When an ordered monolayer of the thiol C18H38S (R-SH → RS* + ½ H2, R = octadecyl) on clean Cu(110) (surface density 4.46 molecules per nm², 2 in each cell) is calculated with rev-vdW-DF2 (remark: not checked against measurements), the Φ_bare is 4.72 eV.

We ran DFT (PBEsol) on a free-standing 1.73 nm thick (100) film of Ni in Fm-3m (10 atomic layers) (remark: not checked against measurements) and found that its excess energy with respect to bulk at 0 K is 0.196 eV/atom and its energy relative to bulk, normalised to the nominal surface area (T = 0 K) is 2.62 J m⁻².